Computed values

r2SCAN meta-GGA run on a-Ga-Zn-O (cation ratio Ga:Zn = 1:5), O atom (bonded to 4 Zn; 3.51 Å from the defect) at interstitial H (charge -1; as a hydroxyl; nearest metals Ga at 2.2 Å, Ga at 2.5 Å, Zn at 2.6 Å, Zn at 2.6 Å and Zn at 2.9 Å) (remark: such values missed their lab check; a learned potential made the glass; it may ionize in a larger cell; metals trap two of the electrons, and in HSE06 such forms are almost never as stable as charge +1) finished: ¹⁷O quadrupole coupling constant (C_Q) = -2.99 MHz, electric field gradient asymmetry parameter = 0.45
LAK on r²SCAN geometries run on amorphous In-Ga-Zn oxide (In:Ga:Zn = 2:1:3), O atom (bonded to 2 In and 1 Ga; 2.26 Å from the defect) at an O vacancy (charge +2; the missing O was bonded to 1 In, 1 Ga and 2 Zn; nearest metals Zn at 2.1 Å, Zn at 2.3 Å, In at 2.4 Å, Ga at 2.4 Å and Zn at 3.3 Å) (remark: such values missed their lab check; a learned potential made the glass) finished: ¹⁷O quadrupole coupling constant (C_Q) = 3.55 MHz
LAK on r²SCAN geometries run on a-In-Ga-O (cation ratio In:Ga = 1:5), O atom (bonded to 3 Ga; 3.85 Å from the defect) at interstitial H (charge -1; as a hydroxyl; nearest metals Ga at 2.4 Å, Ga at 2.5 Å, Ga at 2.5 Å, Ga at 2.7 Å and Ga at 2.8 Å) (remark: such values missed their lab check; a learned potential made the glass; metals trap two of the electrons, and in HSE06 such forms are almost never as stable as charge +1) finished: ¹⁷O quadrupole coupling constant (C_Q) = 4.89 MHz
HSE06 on r²SCAN geometries run on amorphous InGaZnO_x (In/Ga/Zn molar ratio 3/1/1), O atom (bonded to 2 In and 1 Ga; 3.96 Å from the defect) at an O vacancy holding one H (charge -1; as H on metal; the missing O was bonded to 3 In and 1 Zn; nearest metals In at 2.0 Å, Zn at 2.2 Å, In at 2.3 Å, In at 2.3 Å and Ga at 3.0 Å) (remark: such values missed their lab check; a learned potential made the glass; it may ionize in a larger cell; metals trap two of the electrons, and in HSE06 such forms are almost never as stable as charge +1; includes a lasting rearrangement of the glass) finished: ¹⁷O quadrupole coupling constant (C_Q) = 4.89 MHz
LAK on r²SCAN geometries run on amorphous InGaZnO_x (In/Ga/Zn molar ratio 2/1/1), O atom (bonded to 3 In and 1 Zn at 1.98 to 2.28 Å), defect-free, quenched sample 8 (remark: such values missed their lab check; a learned potential made the glass) finished: ¹⁷O quadrupole coupling constant (C_Q) = 1.56 MHz
r²SCAN with semicore states run on amorphous In-Ga-Zn oxide (In:Ga:Zn = 5:1:6), O atom (bonded to 2 In and 2 Zn at 1.98 to 2.33 Å), defect-free, quenched sample 5 (remark: such values missed their lab check; a learned potential made the glass) finished: ¹⁷O quadrupole coupling constant (C_Q) = 1.74 MHz
HSE06 on r²SCAN geometries run on amorphous In-Ga-Zn oxide (In:Ga:Zn = 2:3:1), O atom (bonded to 3 In and 1 Ga; to 3 In and 1 Zn without the defect; 2.49 Å from the defect) at an O vacancy holding one H (charge +1; as H on metal; the missing O was bonded to 1 In, 1 Ga and 1 Zn; nearest metals In at 1.7 Å, Zn at 2.1 Å, Ga at 2.4 Å, In at 3.2 Å and In at 3.4 Å) (remark: such values missed their lab check; a learned potential made the glass; includes a lasting rearrangement of the glass) finished: ¹⁷O quadrupole coupling constant (C_Q) = -2.91 MHz
HSE06 on r²SCAN geometries run on amorphous In-Ga oxide (In:Ga = 1:1), O atom (bonded to 2 In and 2 Ga; 2.96 Å from the defect) at interstitial H (charge -1; as H on metal; nearest metals In at 1.8 Å, In at 2.2 Å, In at 2.5 Å, Ga at 3.0 Å and Ga at 3.2 Å) (remark: such values missed their lab check; a learned potential made the glass; usually not the lowest form at this charge) finished: ¹⁷O quadrupole coupling constant (C_Q) = 3.00 MHz
LAK on r²SCAN geometries run on a-Ga-Zn-O (cation ratio Ga:Zn = 1:1), O atom (bonded to 3 Ga and 1 Zn at 1.83 to 2.20 Å), defect-free, quenched sample 6 (remark: such values missed their lab check; a learned potential made the glass) finished: ¹⁷O quadrupole coupling constant (C_Q) = -2.99 MHz
r²SCAN with semicore states run on a-Ga-Zn-O (cation ratio Ga:Zn = 1:2), O atom (bonded to 1 Ga and 3 Zn at 1.85 to 2.08 Å), defect-free, quenched sample 6 (remark: such values missed their lab check; a learned potential made the glass) finished: ¹⁷O quadrupole coupling constant (C_Q) = -2.18 MHz
r2SCAN meta-GGA run on a-In-Ga-O (cation ratio In:Ga = 2:1), O atom (bonded to 4 In; 2.10 Å from the defect) at an O vacancy (charge +2; the missing O was bonded to 4 In; nearest metals In at 2.2 Å, In at 2.3 Å, In at 2.3 Å, In at 2.5 Å and In at 3.6 Å) (remark: such values missed their lab check; a learned potential made the glass) finished: ¹⁷O quadrupole coupling constant (C_Q) = -1.70 MHz, electric field gradient asymmetry parameter = 0.33
r2SCAN meta-GGA run on amorphous InGaZnO_x (In/Ga/Zn molar ratio 1/4/1), O atom (bonded to 1 In and 2 Ga; 3.73 Å from the defect) at interstitial H (charge +1; as a hydroxyl; nearest metals Ga at 2.4 Å, Zn at 2.5 Å, In at 2.6 Å, In at 2.8 Å and Zn at 3.4 Å) (remark: such values missed their lab check; a learned potential made the glass) finished: ¹⁷O quadrupole coupling constant (C_Q) = 4.23 MHz, electric field gradient asymmetry parameter = 0.53
LAK on r²SCAN geometries run on a-In-Zn-O (cation ratio In:Zn = 1:2), O atom (bonded to 2 In and 1 Zn at 2.02 to 2.18 Å), defect-free, quenched sample 5 (remark: such values missed their lab check; a learned potential made the glass) finished: ¹⁷O quadrupole coupling constant (C_Q) = 1.77 MHz
LAK on r²SCAN geometries run on a-Ga-Zn-O (cation ratio Ga:Zn = 2:1), O atom (bonded to 2 Ga and 1 Zn; 2.79 Å from the defect) at an O vacancy with one H 2.2 Å away (charge -1; as H on metal; the missing O was bonded to 2 Ga and 1 Zn; the metals nearest to the vacant site are Ga at 1.2 Å, Zn at 1.9 Å, Ga at 2.4 Å, Ga at 2.7 Å and Zn at 3.1 Å) (remark: such values missed their lab check; a learned potential made the glass; metals trap two of the electrons) finished: ¹⁷O quadrupole coupling constant (C_Q) = 5.61 MHz
r2SCAN meta-GGA run on amorphous In-Ga-Zn oxide (In:Ga:Zn = 5:1:3), O atom (bonded to 2 In and 2 Zn; 2.88 Å from the defect) at an O vacancy with one H 3.8 Å away (charge -1; as H on metal; the missing O was bonded to 1 Ga and 2 Zn; the metals nearest to the vacant site are In at 1.6 Å, In at 1.8 Å, Zn at 1.9 Å, Zn at 3.5 Å and In at 3.6 Å) (remark: such values missed their lab check; a learned potential made the glass; it may ionize in a larger cell; metals trap two of the electrons, and in HSE06 such forms are almost never as stable as charge +1) finished: ¹⁷O quadrupole coupling constant (C_Q) = 1.92 MHz, electric field gradient asymmetry parameter = 0.30
LAK on r²SCAN geometries run on amorphous In-Ga-Zn oxide (In:Ga:Zn = 1:1:2), O atom (bonded to 1 Ga and 2 Zn; 3.52 Å from the defect) at an O vacancy (charge 0; the missing O was bonded to 1 In, 1 Ga and 2 Zn; nearest metals Ga at 1.6 Å, In at 1.6 Å, Zn at 2.7 Å, Zn at 2.9 Å and Ga at 3.1 Å) (remark: such values missed their lab check; a learned potential made the glass) finished: ¹⁷O quadrupole coupling constant (C_Q) = 3.87 MHz
HSE06 on r²SCAN geometries run on amorphous InGaZnO_x (In/Ga/Zn molar ratio 3/2/1), O atom (bonded to 1 In, 1 Ga and 1 Zn; 3.30 Å from the defect) at an O vacancy (charge 0; the missing O was bonded to 1 In, 1 Ga and 1 Zn; nearest metals In at 1.8 Å, Ga at 2.5 Å, Zn at 2.6 Å, Zn at 2.7 Å and In at 3.3 Å) (remark: such values missed their lab check; a learned potential made the glass; it may ionize in a larger cell) finished: ¹⁷O quadrupole coupling constant (C_Q) = 4.67 MHz
LAK on r²SCAN geometries run on a-In-Ga-O (cation ratio In:Ga = 1:2), O atom (bonded to 1 In and 2 Ga at 1.80 to 2.14 Å), defect-free, quenched sample 8 (remark: such values missed their lab check; a learned potential made the glass) finished: ¹⁷O quadrupole coupling constant (C_Q) = 4.43 MHz
r2SCAN meta-GGA run on amorphous InGaZnO_x (In/Ga/Zn molar ratio 4/2/3), O atom (bonded to 4 Ga; to 3 Ga without the defect; 3.86 Å from the defect) at an O vacancy with one H 2.8 Å away (charge -1; as H on metal; the missing O was bonded to 3 In; the metals nearest to the vacant site are In at 1.9 Å, In at 2.0 Å, In at 2.5 Å, In at 3.1 Å and In at 3.2 Å) (remark: such values missed their lab check; a learned potential made the glass; metals trap two of the electrons, and in HSE06 such forms are almost never as stable as charge +1) finished: ¹⁷O quadrupole coupling constant (C_Q) = -2.91 MHz, electric field gradient asymmetry parameter = 0.62
LAK on r²SCAN geometries run on amorphous InGaZnO_x (In/Ga/Zn molar ratio 1/2/1), O atom (of a hydroxyl; neighbours Ga at 1.96 Å (which has 5 O), Ga at 2.22 Å (5 O), In at 2.29 Å (4 O); H at 0.972 Å; 0.97 Å from the defect) at interstitial H (charge -1; as a hydroxyl; nearest metals Ga at 2.5 Å, Ga at 2.5 Å, Ga at 2.8 Å, In at 2.8 Å and In at 3.0 Å) (remark: such values missed their lab check; a learned potential made the glass; it may ionize in a larger cell; metals trap two of the electrons, and in HSE06 such forms are almost never as stable as charge +1; includes a lasting rearrangement of the glass) finished: ¹⁷O quadrupole coupling constant (C_Q) = -6.11 MHz, electric field gradient asymmetry parameter = 0.54
LAK on r²SCAN geometries run on a-Ga-Zn-O (cation ratio Ga:Zn = 5:1), O atom (bonded to 1 Ga and 2 Zn; 3.18 Å from the defect) at an O vacancy (charge +2; the missing O was bonded to 3 Ga; nearest metals Ga at 2.3 Å, Ga at 2.3 Å, Ga at 2.9 Å, Ga at 3.0 Å and Zn at 3.3 Å) (remark: such values missed their lab check; a learned potential made the glass; includes a lasting rearrangement of the glass; the sign means little, as η is near 1) finished: ¹⁷O quadrupole coupling constant (C_Q) = 4.90 MHz
LAK on r²SCAN geometries run on a-In-Ga-O (cation ratio In:Ga = 3:1), O atom (bonded to 4 In; 2.47 Å from the defect) at an O vacancy with one H 2.3 Å away (charge -1; as H on metal; the missing O was bonded to 3 In; the metals nearest to the vacant site are In at 1.3 Å, In at 2.0 Å, In at 2.5 Å, In at 3.7 Å and In at 3.8 Å) (remark: such values missed their lab check; a learned potential made the glass; the structure isn't a minimum in HSE06; it may ionize in a larger cell; metals trap two of the electrons, and in HSE06 such forms are almost never as stable as charge +1) finished: ¹⁷O quadrupole coupling constant (C_Q) = 2.35 MHz
LAK on r²SCAN geometries run on amorphous In2O3, O atom (bonded to 3 In; 2.98 Å from the defect) at an O vacancy with one H 3.8 Å away (charge -1; as H on metal; the missing O was bonded to 3 In; the metals nearest to the vacant site are In at 1.8 Å, In at 1.9 Å, In at 2.2 Å, In at 3.5 Å and In at 3.5 Å) (remark: such values missed their lab check; a learned potential made the glass; it may ionize in a larger cell; metals trap two of the electrons, and in HSE06 such forms are almost never as stable as charge +1) finished: ¹⁷O quadrupole coupling constant (C_Q) = 5.00 MHz
LAK on r²SCAN geometries run on a-In-Zn-O (cation ratio In:Zn = 2:1), O atom (bonded to 2 In and 1 Zn at 2.03 to 2.13 Å), defect-free, quenched sample 8 (remark: such values missed their lab check; a learned potential made the glass) finished: ¹⁷O quadrupole coupling constant (C_Q) = -4.11 MHz